DFT results

crystal, system, functional, remark, log10 of the uptake rate on bare Si over that on dried SiO2 (400 °C)
"bare Si(100), with buckled dimers (p(2×2)) versus dried amorphous SiO2, with strained, exposed Si and 1.4 free OH per nm²", "initial uptake of AsH3 with no inhibitor, precursor supplied at 10 Pa", transition-state theory on optB88-vdW//r2SCAN+rVV10 (no better than guessing on published processes), "r2SCAN+rVV10 missed its lab check on sticking probabilities; first steps on ideal surfaces, not a film's selectivity; one patch of a glass that a learned potential made; the slab has a lower form; this approach missed its lab check on selectivity", 7.0